{"compound": "In-Ga-Zn oxide (amorphous, 1:4:1 metal atomic ratio)", "system": "O atom (bonded to 1 In and 2 Ga; 3.92 Å from the defect) at an O vacancy holding one H (charge +1; as H on metal; the missing O was bonded to 1 In and 3 Ga; nearest metals Ga at 1.9 Å, Ga at 2.1 Å, Ga at 2.5 Å, In at 2.5 Å and Ga at 3.2 Å)", "method": "HSE06 on r2SCAN geometries", "remark": "such values missed their lab check; a learned potential made the glass", "C_Q(¹⁷O) [MHz]": 4.23}
{"compound": "Ni(CO)₄* on CH₃-precovered Ni-terminated δ-Ni₂Si(100) (cell axes ordered b < a < c, 5.7 CH₃ per nm²)", "system": "in-plane cell area 1.05 nm²", "method": "RPBE//rev-vdW-DF2", "remark": "a rough estimate, and no saddle; the path's top lies elsewhere", "adlayer penetration energy, referenced to the gas-phase molecule [eV]": 1.67}
{"compound": "formation of SiH₃SiH₂SiH₂* and H* from Si₃H₈* on the Co/Si-terminated CoSi(100) slab with CH₂CHCH₂ preadsorbed at a surface density of 3.4 nm⁻²", "system": "in-plane cell area 1.17 nm²", "method": "r2SCAN+rVV10//rev-vdW-DF2", "remark": "the same calculation in rev-vdW-DF2 missed its lab check on clean surfaces' barriers; the layer rearranges into a higher form than its reference, and a lower one may exist; the slab's lower magnetic state isn't used; the clean surface's value is doubtful", "ΔE_a,app (covered − clean), with gas-phase reference states [eV]": 1.68}
{"compound": "adsorbate-free Ru(0001)", "system": "band of the antisymmetric Mo-F stretch of F bonded to Mo and Ru (mixed with the Ru-F stretch of F bonded to Mo and Ru; skeletal bend at Mo bonded to five F and three Ru; the lower in wavenumber of 2 such; one mode per cell) at the reacting site after the step MoF6 → MoF5* + F*, in-plane cell area of 1.0 nm²", "method": "r2SCAN+rVV10", "remark": "such values missed their lab check in r2SCAN+rVV10; the product may have lower forms", "harmonic frequency [cm-1]": 336}
{"compound": "vacant Si site near the boundary between Si₃N₄ and a Si(001) substrate", "system": "2.5 Å inside the Si as measured from interface 1, site with 4 bonds to Si, E_F = 0 (VBM of Si), relative to elemental Si", "method": "HISS", "remark": "one site in one model; includes a wider rearrangement of the stack; its rebonding leaves an atom further out short of a bond; not converged with the cell's size; not checked against measurements", "defect formation energy in charge state 0 [eV]": 3.33, "defect formation energy in charge state -2 [eV]": 5.54}
{"compound": "amorphous In-Ga oxide (In:Ga = 1:5)", "system": "H atom (neighbours Ga at 1.56 Å (which has 3 O), In at 2.29 Å (5 O); nearest O at 2.69 and 2.73 Å) at an O vacancy holding one H (charge +1; as H on metal; the missing O was bonded to 1 In and 2 Ga; nearest metals Ga at 1.8 Å, In at 2.3 Å, Ga at 3.0 Å, Ga at 3.6 Å and Ga at 3.7 Å)", "method": "r2SCAN", "remark": "such values missed their lab check, which had only other elements; a learned potential made the glass; includes a lasting rearrangement of the glass", "²H quadrupolar coupling constant (C_Q) [MHz]": 0.080, "EFG asymmetry parameter η": 0.13}
{"compound": "C", "space_group": "Fd-3m", "system": "Se on C's site, charge +2", "method": "HSE06 (partly with r2SCAN force constants) + T-matrix", "remark": "not checked against measurements; from a small supercell, whose images affect the defect strongly", "lowest resonance frequency of phonon scattering from scattering phase shifts, sharp and broad resonances alike [THz]": 9.2}
{"compound": "the reaction MoH2* + H* → MoH* + H2* on Mo/Si-terminated tetragonal MoSi2(110)", "method": "RPBE//rev-vdW-DF2", "remark": "the saddle has no imaginary mode on a rigid slab", "activation barrier with respect to the separately adsorbed reactants [eV]": 0.61}